Simulation summary

RbCaCl3 (P4/mbm), (101) surface, 6.5 Å film / hybrid DFT (HSE06) / ionization potential: 6.8 eV
Rb2TiBr4I2 (010) surface (C2/m), film 11.2 angstroms in thickness / DFT (PBEsol) / ionization potential: 6.0 eV